## Te-doped In2O3 (Ia-3, 9.5×10²⁰ cm⁻³, 3.12% of In sites substituted), neutral impurity under periodic boundary conditions, site surrounded by 6 O, site-symmetry group 3, cell held at the undoped r2SCAN lattice, without spin-orbit coupling
r2SCAN meta-GGA results
remark: not checked against measurements; another form is close in energy, and other methods may prefer it
doped-to-undoped band velocity ratio at the Fermi surface, corrected for supercell band folding: 0.90
unfolded spectral weight at the Fermi level: 83 %
Te-projected weight of the band at EF: 2.9 %
projection of the pristine host band onto the atom the dopant replaces, at the Fermi surface: 1.8 %

## α-Ga2O3:Sb (R-3c) with 1.56% of Ga replaced by Sb (6.5 × 10^20 cm^-3), periodic charge-neutral doping, pristine r2SCAN lattice constants, SOC not included
LAK on r2SCAN geometries results
remark: not checked against measurements
doped-to-undoped conduction band velocity ratio at the filling level for one electron per dopant, corrected for supercell band folding: 0.95
spectral weight of the unfolded conduction band at the hypothetical EF for n = N_dopant: 91 %
Sb contribution to the conduction band at the energy reached by filling it with one electron per dopant: 1.4 %
site-projected conduction-band weight (replaced atom, before doping, at the level reached with one electron per dopant): 0.9 %

## Mg-doped InSb (F-43m, 2.3×10²⁰ cm⁻³, 1.56% of In sites substituted), ordered doping with neutral centers, lattice parameters constrained to undoped r2SCAN+rVV10 values, excluding spin-orbit coupling
r2SCAN meta-GGA results
remark: not checked against measurements
doped-to-undoped band velocity ratio at the Fermi surface, corrected for supercell band folding: 0.98
unfolded spectral weight at the Fermi level: 99 %
Mg-projected weight of the band at EF: 0.1 %
projection of the pristine host band onto the atom the dopant replaces, at the Fermi surface: 0.3 %

## MgZnO2 (Pmc21) with Hf on 3.12% of the Zn sites (6.6×10²⁰ cm⁻³), ordered alloy, periodic array of neutral dopants, at the undoped r2SCAN lattice, no spin-orbit coupling
TASK on r2SCAN geometries results
remark: not checked against measurements
doped-to-undoped conduction band velocity ratio at the filling level for one electron per dopant, corrected for supercell band folding: 0.90
spectral weight of the unfolded conduction band at the hypothetical EF for n = N_dopant: 72 %
Hf contribution to the conduction band at the energy reached by filling it with one electron per dopant: 1.3 %
site-projected conduction-band weight (replaced atom, before doping, at the level reached with one electron per dopant): 1.1 %

## In-substituted α-Ga2O3 (R-3c) ([In] = 1.3×10²¹ cm⁻³, 3.12% of Ga sites), periodic charge-neutral doping, pristine r2SCAN lattice constants, SOC not included
LAK on r2SCAN geometries results
remark: not checked against measurements
doped-to-undoped conduction band velocity ratio at the filling level for one electron per dopant, corrected for supercell band folding: 1
spectral weight of the unfolded conduction band at the hypothetical EF for n = N_dopant: 99 %
In contribution to the conduction band at the energy reached by filling it with one electron per dopant: 2.9 %
site-projected conduction-band weight (replaced atom, before doping, at the level reached with one electron per dopant): 1.7 %

## Si-doped BAs (F-43m, 6.25% of B sites substituted, 2.3×10²¹ cm⁻³), periodic charge-neutral doping, pristine r2SCAN lattice constants, SOC not included
HSE06 on r2SCAN geometries results
remark: not checked against measurements
doped-to-undoped band velocity ratio at the Fermi surface, corrected for supercell band folding: 1.01
unfolded spectral weight at the Fermi level: 97 %
Si-projected weight of the band at EF: 6.8 %
projection of the pristine host band onto the atom the dopant replaces, at the Fermi surface: 2.8 %

## α-Ga2O3:F (R-3c) with 1.04% of O replaced by F (6.5 × 10^20 cm^-3), periodic charge-neutral doping, pristine r2SCAN lattice constants, SOC not included
r2SCAN meta-GGA results
remark: not checked against measurements
doped-to-undoped band velocity ratio at the Fermi surface, corrected for supercell band folding: 1
unfolded spectral weight at the Fermi level: 99 %
F-projected weight of the band at EF: 0.4 %
projection of the pristine host band onto the atom the dopant replaces, at the Fermi surface: 0.5 %

## SrTiO3 in the cubic Pm-3m structure with 3.7% of the Ti atoms replaced by W (6.2×10²⁰ cm⁻³), periodic charge-neutral doping, pristine r2SCAN lattice constants, SOC not included
TASK on r2SCAN geometries results
remark: not checked against measurements; the mass is rough, as the band is strongly mixed
doped-to-undoped band velocity ratio at the Fermi surface, corrected for supercell band folding: 1.01